r2SCAN+rVV10 predicts that CuS2BrO8 (space group C2/m, #12) has a net moment of 0.0 μB per atom. r²SCAN predicts that nickel arsenide (Ni5As) (space group C2/m, #12) has a net moment of 0.3 μB per atom. r2SCAN+rVV10 predicts that cesium gadolinium manganese selenide (CsGdMnSe3) (space group Cmcm, #63) has a net moment of 0.0 μB per atom. r²SCAN predicts that LiPa2UO8 (space group F222) has a net moment of 0.1 μB per atom. r²SCAN predicts that MnPdZnGa intermetallic (space group F-43m, #216) has a net moment of 1.0 μB per atom. r2SCAN+rVV10 predicts that RbK2Cu2Cl7 (space group I4/mmm) has a net moment of 0.0 μB per atom. r²SCAN gives Co2Ni5Rh intermetallic (space group Pbam, #55) a net moment of 1.1 μB per atom. r²SCAN predicts that Mn6CoPt intermetallic (space group P4/mmm, #123) has a net moment of 0.9 μB per atom. r²SCAN gives CrWAsO (space group P4/nmm, #129) a net moment of 0.0 μB per atom. r2SCAN+U gives Bi2FeTiO6 (space group P21/c) a net moment of 0.0 μB per atom. r2SCAN+U gives potassium lithium plutonium oxide (KLiPuO3) (space group P2_1/m, #11) a net moment of 0.7 μB per atom. r²SCAN gives Cu6Fe2SnS8 (space group P-4m2) a net moment of 0.0 μB per atom. r²SCAN predicts that YFeAl2 intermetallic (space group Cmcm, #63) has a net moment of 0.5 μB per atom. r2SCAN+U gives barium bismuth cobalt oxide (Ba2BiCoO6) (space group I4/mmm, #139) a net moment of 0.0 μB per atom. r2SCAN+U+rVV10 gives potassium nickel palladium bromide (KNiPdBr6) (space group C2, #5) a net moment of 0.0 μB per atom. r²SCAN predicts that vanadium arsenide (V3As2) (space group C2/m, #12) has a net moment of 0.0 μB per atom.